Calculated properties

According to harmonic transition-state theory on rev-vdW-DF2, EtCp* + O* → cyclo[C(CHCH3)CHCHCHCH]* + OH* on Ir(211) (remark: this method missed its lab check on barriers) has a log10(kf/s⁻¹) at 200 °C, per site at unit coverages of -3.1, a log10(kf/s⁻¹) at 300 °C, per site at unit coverages of -0.3, a log10(kf/s⁻¹) at 400 °C, per site at unit coverages of 1.7 and a log₁₀(k_−1/s⁻¹), reverse step, per site with θ = 1 for each reacting adsorbate, T = 300 °C of -2.4.

According to harmonic transition-state theory on RPBE//rev-vdW-DF2, the H-transfer step from adsorbed C2H6 to the Ru(10-11) surface, C2H6* → C2H5* + H* (remark: the reactant is unbound in this method, so this means little) has a log10 of the forward rate constant in s⁻¹ at 200 °C of 5.5, a log10 of the forward rate constant in s⁻¹ at 300 °C of 6.6 and a log10 of the forward rate constant in s⁻¹ at 400 °C of 7.4.

According to harmonic transition-state theory on rev-vdW-DF2, the reaction MoO(OH)I2* + H* → MoOI2* + H2O* on Mo(110) (remark: this method missed its lab check on barriers; only an estimate, as no saddle converged; further bonds break past the saddle) has a log10(kf/s⁻¹) at 200 °C, per site at unit coverages of -2.2, a log10(kf/s⁻¹) at 300 °C, per site at unit coverages of 0.5, a log10(kf/s⁻¹) at 400 °C, per site at unit coverages of 2.4 and a log₁₀(k_−1/s⁻¹), reverse step, per site with θ = 1 for each reacting adsorbate, T = 300 °C of 10.6.

According to harmonic transition-state theory on r2SCAN+rVV10//rev-vdW-DF2, the reaction Ru(acac)(CO)2* → Ru(acac)(CO)* + CO* on Al-terminated RuAl(100) (acac: acetylacetonate) (remark: the same calculation in rev-vdW-DF2 missed its lab check on barriers) has a log10 of the forward rate constant in s⁻¹ at 200 °C of -5.7, a log10 of the forward rate constant in s⁻¹ at 300 °C of -2.4, a log10 of the forward rate constant in s⁻¹ at 400 °C of 0.0 and a log₁₀(k_−1/s⁻¹), reverse step, per site with θ = 1 for each reacting adsorbate, T = 300 °C of 5.4.

At the harmonic transition-state theory on r2SCAN+rVV10//rev-vdW-DF2 level, c-[CH(O)CHCHCHCH]* + O* → c-[CCH(O)CHCHCH]* + OH* on Rh(211) (remark: the same calculation in rev-vdW-DF2 missed its lab check on barriers; the slab's lower magnetic state isn't used) shows a log10(kf/s⁻¹) at 200 °C, per site at unit coverages of -0.1, a log10(kf/s⁻¹) at 300 °C, per site at unit coverages of 2.1, a log10(kf/s⁻¹) at 400 °C, per site at unit coverages of 3.8 and a log₁₀(k_−1/s⁻¹), reverse step, per site with θ = 1 for each reacting adsorbate, T = 300 °C of -0.5.

According to harmonic transition-state theory on optB88-vdW//rev-vdW-DF2, the reaction Al(EtCp)I2* → AlI2* + (EtCp)* on Al/Ir-terminated IrAl(110) (remark: the same calculation in rev-vdW-DF2 missed its lab check on barriers; the barrier may be too low, as DFT didn't follow the whole path; the barrier may be far too high, as the path may not begin at the reactant's lowest pose) has a log10 of the forward rate constant in s⁻¹ at 200 °C of 3.4, a log10 of the forward rate constant in s⁻¹ at 300 °C of 5.1, a log10 of the forward rate constant in s⁻¹ at 400 °C of 6.3, a log₁₀(k_−1/s⁻¹), reverse step, per site with θ = 1 for each reacting adsorbate, T = 300 °C of 4.9 and a log10 of the reactive sticking coefficient at 300 °C of 0.0.

At the harmonic transition-state theory on r2SCAN+rVV10//rev-vdW-DF2 level, the reaction Rh(Cp)* + H* → Rh* + CpH* on Si-terminated MnP-type RhSi(011) (axes b < a < c) (remark: the same calculation in rev-vdW-DF2 missed its lab check on barriers; the path may rise further; only an estimate, as no saddle converged) shows a log10(kf/s⁻¹) at 200 °C, per site at unit coverages of -13.6, a log10(kf/s⁻¹) at 300 °C, per site at unit coverages of -9.1, a log10(kf/s⁻¹) at 400 °C, per site at unit coverages of -6.0 and a log₁₀(k_−1/s⁻¹), reverse step, per site with θ = 1 for each reacting adsorbate, T = 300 °C of 1.3.

According to harmonic transition-state theory on optB88-vdW//rev-vdW-DF2, the reaction SiC* → C* + Si* on Al-terminated γ-TiAl(110) (remark: the same calculation in rev-vdW-DF2 missed its lab check on barriers) has a log10 of the forward rate constant in s⁻¹ at 200 °C of 5.8, a log10 of the forward rate constant in s⁻¹ at 300 °C of 7.0, a log10 of the forward rate constant in s⁻¹ at 400 °C of 7.9 and a log₁₀(k_−1/s⁻¹), reverse step, per site with θ = 1 for each reacting adsorbate, T = 300 °C of 11.2.